Simulation summary

Formula  Space group  Case  Method  Result
Mn₁₁Pd₂₁  P4/mmm, #123  -  r2SCAN  theoretical density 9.92 g/cm3; decomposition energy (negative if stable) 22 meV atom⁻¹; crystal binding energy relative to isolated atoms 4.24 eV per atom; DOS at the Fermi level 0.45 per eV per atom
Sc₂Ag₃Ge₃  Amm2, #38  -  r2SCAN  theoretical density 6.45 g/cm3; decomposition energy (negative if stable) 219 meV atom⁻¹; crystal binding energy relative to isolated atoms 3.77 eV per atom; DOS at the Fermi level 0.48 per eV per atom
ordered Sr₀.₅Ca₁.₅NiIrO₆  Pnn2, #34  -  r2SCAN  formation energy -1.93 eV per atom
Ni3Cu13  Amm2  -  r2SCAN  theoretical density 9.28 g/cm3; decomposition energy (negative if stable) 27 meV atom⁻¹; crystal binding energy relative to isolated atoms 4.00 eV per atom; DOS at the Fermi level 0.45 per eV per atom
Co5AlSi2  Pbam  -  r2SCAN  net spin moment 0.00 μ_B/atom
GeS₂  I4̄2d, #122  -  the RPA on two polymorphs  random phase approximation correction to the energy above the starting structure 0.0 meV atom⁻¹; ΔE_RPA relative to the initial structure 0.0 meV atom⁻¹
La₃Si₃Sb  P1̄, #2  -  r2SCAN  theoretical density 5.29 g/cm3; decomposition energy (negative if stable) 64 meV atom⁻¹; crystal binding energy relative to isolated atoms 4.97 eV per atom; DOS at the Fermi level 0.37 per eV per atom
Sc2RhO5  C2/c  -  r2SCAN  formation energy -2.67 eV per atom
Mn3B4  Immm  (110) surface  r2SCAN  E_surf 2.31 J/m^2
TiMo₂Be₂C₄  R3̄m, #166  -  r2SCAN  formation energy -0.41 eV per atom
LaTi₁₅O₂₄  R3̄, #148  -  r²SCAN+U  mean atomic volume 11.4 Å³/atom
RbTlBr₄  I4₁/a, #88  -  r²SCAN+rVV10  calculated band gap E_g 2.12 eV
HfNbCu₂  P4mm, #99  -  r2SCAN  calculated band gap E_g 0.00 eV
Mn₃Cu₄Si  C2, #5  -  r2SCAN  maximum local magnetic moment 3.53 Bohr magnetons; magnetic polarization J 0.00 T; absolute spin polarisation at the Fermi level 0.00 %; ferromagnetic stabilization energy relative to the lowest competing magnetic order -94.7 meV per magnetic atom
Mg6ReO8  Fm-3m  -  r2SCAN  theoretical density 5.00 g/cm3; decomposition energy (negative if stable) 78 meV atom⁻¹; crystal binding energy relative to isolated atoms 5.33 eV per atom
Ag₄CdFe₂SnO₈  C2/m, #12  -  r2SCAN  maximum local magnetic moment 3.87 Bohr magnetons; ferromagnetic stabilization energy relative to the lowest competing magnetic order -47 meV per magnetic atom